Calculated properties

| crystal | space group | case | method | remark | result |
|---|---|---|---|---|---|
| Sn3AsTe2(001) surface | C2/m | slab thickness = 6.6 Å | DFT (LDA) | doubtful | vacuum work function 4.8 eV |
| ZrCu4Zn | F-43m | neutral Zn monovacancy, supercell of 24 atoms | DFT-PBEsol | - | DOS near EF (about ±0.4 eV) 0.480 states/eV per atom |
| ordered InAs0.5Sb0.5(110) surface | I-42d | slab thickness = 13.4 Å | MS-B86bl | doubtful: it includes the strain energy of another functional's geometry | surface formation energy 0.4 J m⁻² |
| ordered Rb0.5K0.5SrI3 | R3 | neutral Sr monovacancy (site 2 of 2), supercell of 30 atoms | PBEsol+D3(BJ) | - | net spin magnetic moment per cell 2 Bohr magnetons; maximum site-projected spin moment 0.449 Bohr magnetons |